Calculated properties

Formula & Case & Method & Remark & Result \\
\hline
amorphous mixed oxide of indium, gallium and zinc in the atomic proportions 3:2:1 & O atom (bonded to 2 In and 1 Ga; 3.98 Å from the defect) at interstitial H (charge -1; as H on metal; nearest metals In at 1.8 Å, Ga at 2.5 Å, Zn at 2.7 Å, In at 3.0 Å and Ga at 3.1 Å) & HSE06 on r2SCAN geometries & such values missed their lab check; a learned potential made the glass; usually not the lowest form at this charge & ¹⁷O quadrupolar coupling constant C_Q 3.72 MHz \\
non-crystalline In-Ga oxide of metal composition In:Ga = 1:1 & O atom (bonded to 2 In and 1 Ga; 3.86 Å from the defect) at an O vacancy (charge +2; the missing O was bonded to 1 In and 3 Ga; nearest metals Ga at 2.2 Å, Ga at 2.3 Å, Ga at 2.3 Å, In at 2.7 Å and Ga at 3.0 Å) & HSE06 on r2SCAN geometries & such values missed their lab check; a learned potential made the glass & ¹⁷O quadrupolar coupling constant C_Q 5.00 MHz \\
non-crystalline In-Ga oxide of metal composition In:Ga = 2:1 & O atom (bonded to 1 In and 2 Ga; 2.93 Å from the defect) at interstitial H (charge +1; as a hydroxyl; nearest metals Ga at 2.4 Å, Ga at 2.4 Å, Ga at 2.4 Å, In at 2.8 Å and In at 2.9 Å) & LAK on r2SCAN geometries & such values missed their lab check; a learned potential made the glass & ¹⁷O quadrupolar coupling constant C_Q 4.24 MHz \\
amorphous In-Ga-Zn oxide (In:Ga:Zn = 2:3:1) & O atom (bonded to 2 Ga and 1 Zn; 2.85 Å from the defect) at an O vacancy (charge +2; the missing O was bonded to 1 In, 2 Ga and 1 Zn; nearest metals In at 2.0 Å, Ga at 2.0 Å, Zn at 2.2 Å, Ga at 2.4 Å and Ga at 3.4 Å) & r²SCAN & such values missed their lab check; a learned potential made the glass; includes a lasting rearrangement of the glass & ¹⁷O quadrupolar coupling constant C_Q 4.78 MHz; EFG asymmetry parameter η 0.84 \\
amorphous In-Ga-Zn oxide (In:Ga:Zn = 3:1:1) & O atom (bonded to 3 In and 1 Zn at 1.93 to 2.22 Å), defect-free, quenched sample 5 & r²SCAN & such values missed their lab check; a learned potential made the glass & ¹⁷O quadrupolar coupling constant C_Q -2.13 MHz; EFG asymmetry parameter η 0.40 \\
non-crystalline Ga-Zn oxide of metal composition Ga:Zn = 1:2 & O atom (bonded to 1 Ga and 2 Zn; 3.46 Å from the defect) at an O vacancy holding one H (charge +1; as H on metal; the missing O was bonded to 4 Zn; nearest metals Zn at 1.7 Å, Zn at 2.0 Å, Zn at 2.2 Å, Zn at 2.7 Å and Zn at 3.2 Å) & r²SCAN & such values missed their lab check; a learned potential made the glass & ¹⁷O quadrupolar coupling constant C_Q 5.47 MHz; EFG asymmetry parameter η 0.40 \\
non-crystalline In-Zn oxide of metal composition In:Zn = 1:5 & O atom (bonded to 3 Zn; to 4 Zn without the defect; 3.76 Å from the defect) at an O vacancy holding one H (charge +1; as H on metal; the missing O was bonded to 1 In and 3 Zn; nearest metals In at 2.0 Å, Zn at 2.1 Å, Zn at 2.3 Å, Zn at 3.1 Å and Zn at 3.2 Å) & LAK on r2SCAN geometries & such values missed their lab check; a learned potential made the glass & ¹⁷O quadrupolar coupling constant C_Q 4.44 MHz \\
amorphous In-Ga-Zn oxide (In:Ga:Zn = 1:3:6) & O atom (neighbours Ga at 1.84 Å (which has 4 O), Zn at 1.91 Å (4 O), Zn at 2.07 Å (4 O); 2.6 Å from the defect) at interstitial H (charge -1; as H on metal; nearest metals Zn at 1.6 Å, Zn at 1.8 Å, Ga at 2.5 Å, Zn at 3.1 Å and Zn at 3.3 Å) & HSE06 on r2SCAN geometries & such values missed their lab check; a learned potential made the glass; usually not the lowest form at this charge & ¹⁷O quadrupolar coupling constant C_Q 4.75 MHz; EFG asymmetry parameter η 0.11 \\
non-crystalline In-Zn oxide of metal composition In:Zn = 1:2 & O atom (bonded to 2 In and 1 Zn; 3.36 Å from the defect) at interstitial H (charge +1; as a hydroxyl; nearest metals Zn at 2.3 Å, Zn at 2.5 Å, In at 2.7 Å, In at 2.7 Å and In at 2.7 Å) & HSE06 on r2SCAN geometries & such values missed their lab check; a learned potential made the glass & ¹⁷O quadrupolar coupling constant C_Q 2.99 MHz \\
non-crystalline Ga-Zn oxide of metal composition Ga:Zn = 1:1 & O atom (bonded to 2 Ga and 1 Zn at 1.83 to 1.91 Å), defect-free, melt-quenched sample 7 & r²SCAN & such values missed their lab check; a learned potential made the glass & ¹⁷O quadrupolar coupling constant C_Q 5.90 MHz; EFG asymmetry parameter η 0.41 \\
amorphous mixed oxide of indium, gallium and zinc in the atomic proportions 5:1:3 & O atom (bonded to 2 In and 2 Zn; 2.59 Å from the defect) at interstitial H (charge -1; as H on metal; nearest metals In at 1.8 Å, In at 1.9 Å, Zn at 2.7 Å, Zn at 3.4 Å and In at 3.4 Å) & LAK on r2SCAN geometries & such values missed their lab check; a learned potential made the glass; usually not the lowest form at this charge; includes a lasting rearrangement of the glass & ¹⁷O quadrupolar coupling constant C_Q -0.79 MHz \\
non-crystalline Ga-Zn oxide of metal composition Ga:Zn = 5:1 & O atom (bonded to 2 Ga and 1 Zn at 1.86 to 2.01 Å), defect-free, melt-quenched sample 5 & r²SCAN & such values missed their lab check; a learned potential made the glass & ¹⁷O quadrupolar coupling constant C_Q 5.51 MHz; EFG asymmetry parameter η 0.46 \\